{"formula": "BaPbRu2O6", "sg": "P42/mcm", "xc": "SevenNet-l3i5 (machine-learned potential)", "formation enthalpy [eV atom⁻¹]": -1.31}
{"formula": "InGaB2N4", "sg": "P3m1, trigonal", "xc": "PET-OMAD-S (machine-learned potential)", "formation enthalpy [eV atom⁻¹]": -0.25}
{"formula": "YSc2InN4", "sg": "Cm", "xc": "PET-MAD-S 1.6 (machine-learned potential)", "formation enthalpy [eV atom⁻¹]": -1.56}
{"formula": "Cd2Hg2S3Se", "sg": "P3m1, trigonal", "xc": "LDA", "formation enthalpy [eV atom⁻¹]": -0.48}